Calculated properties

1. (3-aminopropyl)triethoxysilane adsorbed on TiN(111), with a full layer of O in the places of the next N, and H on one O in three, coverage 0.62 per nm², reacted: SiC9H24NO3 (with H from the surface, unbound): rev-vdW-DF2 (remark: not checked against measurements; an idealized termination; other products may be lower) reactive adsorption energy from the gas (negative if exothermic) -1.89 eV
2. corundum-type gallium oxide, phosphorus at the gallium position: DD-RSH-CAM (remark: the host's gap may be too wide) transition level above valence band (+2/0) 5.18 eV, transition level below conduction band (+2/0) 0.72 eV
3. gaseous Rh(PF3)2, name: bis(trifluorophosphine)rhodium: B2GP-PLYP-D3(BJ)//ωB97X-D3(BJ) (remark: not checked against measurements; an electronic state is unsure) anion vertical detachment energy 3.73 eV
4. the gas-phase dissociative electron attachment e⁻ + GeH2FCl → GeH2Cl + F⁻: CCSD(T)//ωB97X-D3(BJ) (remark: not checked against measurements) thermochemical threshold energy at 0 K 2.10 eV
5. C adatom on free-standing monolayer black phosphorus: rev-vdW-DF2 most stable charge with Fermi level in mid gap 0.00 e
6. surface reaction AlCl2F* → AlCl2* + F* on the Al-terminated γ-TiAl(110) surface: rev-vdW-DF2 (remark: this method puts whole depositions too far uphill) reaction energy (each species adsorbed separately) 0.39 eV
7. thermal ALD of Ru on Ru(0001) from [RuCl2(CO)3]2, then O3, then H2, doses: 10 Pa for 2 s then 100 Pa for 10 s then 100 Pa for 10 s, with 5 s purges: a mean-field microkinetic model on rev-vdW-DF2 (worse than guessing on published processes) (remark: this model missed its lab check; the model has no sink for the precursor's carbon, so any that stays limits growth; rests on which adsorbates are assumed to crowd each other; the film may be impure; by-products leave only because the model's crowding weakens their binding) lowest temperature of the ALD window (scanned from 50 to 400 °C) 175 °C
8. Ta-doped Rh Σ5 (310)[001] symmetric tilt grain boundary (fcc), one Rh atom replaced by solute per 0.91 nm² of GB, 2.9 Å from the boundary plane: r2SCAN (remark: this method missed its lab check) segregation energy from a substitutional site in bulk Rh (negative if bound) 0.04 eV
9. SiCl adsorbed on Cu(111): rev-vdW-DF2 (remark: this method missed its lab check) formation energy (against SiH4(g), HCl(g) and H2(g)) -1.03 eV
10. layered hexagonal Al0.75Sc0.25N doped with 16.7 cat% Y, held flat, 0 GPa, Al28Sc12Y8N48 quasirandom supercell, single configuration: HSE06 on r²SCAN+rVV10 geometries (remark: not checked against measurements) energy relative to the wurtzite phase 112.4 meV per formula unit
11. the aqueous half-reaction [VOF4(OH)]²⁻ + H⁺ + e⁻ ⇌ [VOF4]²⁻ + H2O: r²SCAN-D4/SMD//B3LYP-D4 with no outer waters (remark: the same calculation in ωB97M-V/SMD missed its lab check; the method's mean absolute error on like measurements is 0.26 V) standard reduction potential vs SHE 0.68 V
12. the aqueous cleavage of the Si-O bond of Si(OH)3-OHf(OH)3 (a cluster model of a silicate of Hf) by OH⁻, 3 further explicit waters, etchant at 1 mol/L, an alternative to the lowest path found, associative path: LC-ωPBE-D3(BJ)/SMD//B3LYP-D4 (remark: this method missed its lab check; the metal has fewer neighbors than in many solids, so may react far more easily than its film; the metal may hold too few waters; forms with a further bridge, which can be much lower, were left out) Gibbs energy barrier at 25 °C (largest rise from the reactants or any minimum reached first) 76.8 kJ/mol
13. a-In-Ga-O (cation ratio In:Ga = 1:1), Ga atom (bonded to 4 O; to 5 O without the defect; 2.16 Å from the defect) at an O vacancy holding two H (charge +2; as one H on metal and a hydroxyl; the missing O was bonded to 1 In and 2 Ga; nearest metals In at 2.0 Å, Ga at 2.2 Å, Ga at 2.2 Å, Ga at 3.2 Å and In at 3.3 Å): r2SCAN (remark: such values missed their lab check; a learned potential made the glass; the structure isn't a minimum in HSE06) quadrupole coupling C_Q of ⁷¹Ga 28.6 MHz, field-gradient asymmetry η 0.68
14. tetragonal Li2Ca2Ta3O10 (space group I4/mmm), r²SCAN geometry: r²SCAN + spin-orbit coupling product ρλ of resistivity and mean free path (constant mean free path, along a) 28.6 ×10⁻¹⁶ Ω m², product ρλ of resistivity and mean free path (constant mean free path, along c) 1460 ×10⁻¹⁶ Ω m², product ρλ of resistivity and mean free path (constant mean free path, from the conductivity's mean over directions) 42.5 ×10⁻¹⁶ Ω m²
15. Si dangling bond (backed by three O) with added H near the interface of nitrided SiO2 on Si0.75Ge0.25(110) strained to Si, 6.1 Å into the a-SiO2 from interface 1: HSE06 (remark: one site in one model) net spin moment (charge state 0) 0.00 μB
16. a-SiC:H (42 at.% H, Si40C44H60), one He atom, at the bottleneck in one periodic cell, closest contact 1.92 Å between He of the gas and H of the glass, opening centred 1.83 Å from the nearest atom of the undisturbed structure: r²SCAN on r²SCAN+rVV10 geometries (remark: not checked against measurements; the glass is a bond-switching model) barrier to permeation (highest point of the easiest path through the glass, relative to the free gas) 0.37 eV, barrier to diffusion (highest point of the easiest path through the glass, relative to the lowest site) 0.33 eV
17. cubic cobalt disilicide (space group Fm-3m), free-standing 0.61 nm thick (111) film, 6-atomic-layer slab, Si-terminated on both sides, unrelaxed spacing of 0.77 Å to the subsurface Co layer, ordered N adlayer of 8.2 atoms/nm² on the top surface: RPBE on rescaled r²SCAN geometries (remark: this method missed its lab check on elements' work functions) work function (mean of the top and bottom faces) 5.33 eV
18. MoO2(C2H4)Br* dissociation into MoO2Br* and C2H4* on Mo(110): r²SCAN+rVV10//rev-vdW-DF2 (remark: the same calculation in rev-vdW-DF2 missed its lab check) activation barrier from the adsorbed reactant 0.56 eV
19. amorphous MoO3, OH coverage 4.1 nm⁻² (native MoOx model), reaction hexyne → C6H10* (in which its C bonds to the surface's O; hexyne = 3-hexyne), in-plane cell area 1.46 nm²: r²SCAN+rVV10 (remark: not checked against measurements; one patch of a glass that a learned potential made; the path was followed in a higher electronic state) reaction energy (from the separated reactants to the adsorbed products) -1.91 eV
20. monoclinic P21/c Hf0.5Zr0.5O2 with 3.12% cation-site Mg doping and 1.56% of O sites vacant for charge compensation, film constrained in plane to the (111) net of the polar phase, biaxially strained by -1%, own lowest-energy orientation, alloy modeled by one Zr16Hf15MgO63 SQS: r²SCAN+rVV10 (remark: the monoclinic phase is strongly distorted) mean Bader charge of Mg 1.77 e, mean Bader charge of Hf 2.73 e, mean Bader charge of Zr 2.69 e, mean Bader charge of O -1.36 e
21. thermal ALD of CuAl2 on Al-terminated θ-CuAl2(001) from [Cu(iPr-amd)]2, then Al(CH3)3, then H2, doses: 10 Pa for 2 s then 100 Pa for 10 s then 100 Pa for 10 s, with 5 s purges, iPr-amd: N,N'-diisopropylacetamidinate: a mean-field microkinetic model on rev-vdW-DF2 (worse than guessing on published processes) (remark: this model missed its lab check; the precursor already loosens a ligand as it lands; the model has no sink for the precursor's carbon, so any that stays limits growth; saturation is unsure, as dense layers rebuild the surface; no growth of CuAl2, with solid C favoured; that may be false, as this functional puts deposition too far uphill; not yet steady) net Al growth per cycle (200 °C) -0.0056 atoms/nm², net Cu growth per cycle (200 °C) 0.00 atoms/nm²
22. MoO2Br2 on Si-terminated tetragonal MoSi2(112) with 12.1 preadsorbed O atoms per nm², slab cell with a surface area of 1.24 nm²: optB88-vdW//rev-vdW-DF2 (remark: the same calculation in rev-vdW-DF2 missed its lab check on clean surfaces; the surface itself rearranges; the layer rearranges into a higher form than its reference, and a lower one may exist; it may split as it lands; the layer has a lower arrangement that the search missed; may include a further rebuilding of the surface) adsorption energy (negative if bound) -1.85 eV
23. metathesis reaction GeCl4 + AlH3 → GeHCl3 + AlH2Cl in the gas phase: ωB97X-D3(BJ) reaction entropy at 298 K and 1 bar 27.2 J/(mol K), zero-point contribution to the reaction enthalpy 7.1 kJ/mol
24. (221) twin boundary in NiSi with the MnP structure: r2SCAN (remark: not checked against measurements) work of cleaving the perfect crystal on the boundary's planes 3.84 J/m²
25. diamond (carbon), substitutional aluminum dopant paired with a substitutional boron dopant, most stable configuration of each charge state: r2SCAN lowest principal value of the elastic dipole (positive if it expands the crystal) (charge -1, Fermi level at the valence band top) 24.7 eV, middle principal value of the elastic dipole (positive if it expands the crystal) (charge -1, Fermi level at the valence band top) 36.7 eV, highest principal value of the elastic dipole (positive if it expands the crystal) (charge -1, Fermi level at the valence band top) 36.7 eV
26. gas-phase ion-pair formation e⁻ + Ga(MeCp)Me2 → GaMe2⁺ + MeCp⁻ + e⁻: PBE0-D3(BJ)//ωB97X-D3(BJ) (remark: not checked against measurements) thermochemical threshold energy at 0 K 7.20 eV
27. perovskite SrTiO3 with 1 In for Ti and 1 F for O in 4 formula units, lowest arrangement found, stress-free, space group P1: r²SCAN+rVV10 (remark: not checked against measurements) effective coordination number of Ti 5.6, largest displacement of Ti from its ideal site 0.16 Å, mean bond length of In 2.115 Å, shortest bond of In 2.091 Å, effective coordination number of In 6, largest displacement of In from its ideal site 0.10 Å
28. TiN(001)/amorphous Al2O3/TiN(001) with an excess of 5.2 O atoms nm⁻², O atom (bonded to 2 Al at 1.83 to 1.89 Å and 1 La at 2.39 Å; bonded to the added La; 4.2 Å into the amorphous Al2O3 from the electrode's outer plane) at La on Al's site (3.6 Å into the amorphous Al2O3 from the electrode's outer plane) in a stack: LAK ΔSCF on r²SCAN geometries (remark: atoms' shifts narrowly missed their lab check; one small model of the interface; the stack has a lower, rebuilt form; includes a wider rearrangement of the stack; atoms move off their sites; the shift's zero is unsure by a few tenths of an eV) core-level O 1s binding-energy shift (relative to the mean line 3 to 5.5 Å from the metal in the amorphous Al2O3 without the defect) -0.94 eV
29. 4H-SiC (space group P63mc), interstitial F next to interstitial O, 4H polytype, charge 0, spin 1/2, about Cs symmetry, nucleus: Si with 4 C at 1.85 to 1.89 Å, 1.85 Å from the atom with the most spin, mean of 2 alike: DD-PBE0 on HSE06 geometries (remark: this charge is never the stable one) net spin on the atom (in its Voronoi cell) 0.010 electrons
30. second transition state in the aqueous oxidation of the Si-Si bond of Si(SiH3)2(OH)-SiH3 (a cluster model of silicon) by HO2⁻, 6 further explicit waters, etchant at 1 mol/L, multistep oxidation; at this point: Si-O forms, Si-Si breaks, O-O breaks and H transfer: B3LYP-D4/C-PCM Si-Si distance (bond to the leaving group) 2.503 Å, magnitude of the imaginary frequency 168 cm-1
31. H⁺ bonded to N at the 180° (21-30) domain wall in wurtzite GaN, IDB*-type boundary kinked every 2½ cells, advancing by displacement of its kinks, defect in the +1 charge state, 87 Å² of wall per defect: HSE06 on r²SCAN+rVV10 geometries (remark: not checked against measurements) barrier for the same area of wall without the defect 1.137 eV
32. the gas-phase ion-pair formation e⁻ + Mo(PhEt)2 → Mo(PhEt)⁻ + PhEt⁺ + e⁻, PhEt: ethylbenzene: ωB97M-V//ωB97X-D3(BJ) (remark: not checked against measurements) thermochemical threshold energy at 0 K 11.71 eV